Simulation summary

According to r2SCAN+rVV10, Br8 Hg1 Tl2 (C2/m, #12) has an energy separation between the two highest valence bands of 0.00 eV. At the r²SCAN level, Ba1 H4 Mg1 (Cmcm, #63) shows an energy separation between the two highest valence bands of 1.50 eV. At the r²SCAN level, Bi1 C2 Li1 O6 (R-3, #148) shows an energy separation between the two highest valence bands of 0.67 eV. At the r²SCAN level, Ca2 O3 Zn1 (Cmc2_1, #36) shows an energy separation between the two highest valence bands of 0.04 eV. At the r²SCAN level, RbTmBeS3 (Cmcm) shows an energy separation between the two highest valence bands of 0.00 eV. At the r2SCAN+rVV10 level, K1 La1 Mg1 S3 (Pnma, #62) shows an energy separation between the two highest valence bands of 0.00 eV. According to r2SCAN+rVV10, Ba1 Mg1 P1 Sb1 Sr1 (Cmc2_1, #36) has an energy separation between the two highest valence bands of 0.28 eV. According to r2SCAN+rVV10, C12H11N3O3 (P-1, #2) has an energy separation between the two highest valence bands of 0.25 eV. According to r²SCAN, O2 S3 Sb2 Sr2 (C2/m, #12) has an energy separation between the two highest valence bands of 1.65 eV. According to r2SCAN+rVV10, Br1 I2 Sc2 (C2/m, #12) has an energy separation between the two highest valence bands of 0.15 eV. At the r2SCAN+rVV10 level, Sr4SCl6 (P42/nmc) shows an energy separation between the two highest valence bands of 0.00 eV. According to r²SCAN, O8 Pm1 Se2 Tl1 (C2/m, #12) has an energy separation between the two highest valence bands of 0.33 eV. At the r²SCAN level, Ba3ZrTa4O15 (P4/mbm) shows an energy separation between the two highest valence bands of 0.00 eV. At the r2SCAN+rVV10 level, Cu2 I3 Rb1 (Cmcm, #63) shows an energy separation between the two highest valence bands of 0.00 eV. According to r2SCAN+rVV10, C14H28CdN2O12S2 (P-1, #2) has an energy separation between the two highest valence bands of 0.13 eV. According to r2SCAN+rVV10, Rb4AsCl (I41/amd) has an energy separation between the two highest valence bands of 0.00 eV.